Simulation summary

With r2SCAN molecular dynamics, we obtain for one impact of a neutral 25 eV He atom on rearranged amorphous Si₃N₄ with NH₂ and NH groups (incident along the normal, aimed at a point 0.1 Å from the highest Si atom, on a line that passes 0.60 Å from H 0.7 Å above the top and 0.66 Å from N at the top, slab at 0 K, depths below the host's highest atom, negative above it) (remark: one trajectory, not a mean; a learned potential made the glass) a kinetic energy of the target slab 10.8 fs into the simulation of 6.22 eV, a kinetic energy of the target slab 13.3 fs into the simulation of 6.20 eV, a kinetic energy of the target slab 23.3 fs into the simulation of 6.57 eV, a kinetic energy of the target slab 32.9 fs into the simulation of 4.71 eV, a kinetic energy of the target slab 44.9 fs into the simulation of 3.34 eV and a kinetic energy of the target slab 54.5 fs into the simulation of 4.83 eV.
With r2SCAN on HSE06 geometries, we obtain for Ni on Sn's site in rutile SnO2 in P42/mnm (charge -2, spin 1, about D2h symmetry, nucleus: Sn with 6 O at 2.01 to 2.10 Å, 3.14 Å from the atom with the most spin, mean of 2 alike) an integrated spin magnetization in the atom's Voronoi volume of 0.001 electrons.
With HSE06 on r2SCAN+rVV10 geometries, we obtain for Na/In co-doped rocksalt ZnO with 8.33% Na and 8.33% In on the cation sites (stress-free, one quasi-random Zn40Na4In4O48 cell) (remark: this method missed its lab check) a calculated band gap Eg (counting any defect levels) of 2.63 eV.
With r2SCAN, we obtain for interstitial carbon near the 4H-SiC(112̄0)/SiO₂ interface (2.5 Å into the amorphous SiO2 from interface 2, bonded to 2 O + 1 Si at charge +2, bonded to 2 O + 1 Si at charge -2, Fermi level at the VBM of 4H-SiC, against graphite) (remark: one site in one model; includes a wider rearrangement of the stack; not checked against measurements) an E_f (q = 0) of 3.06 eV.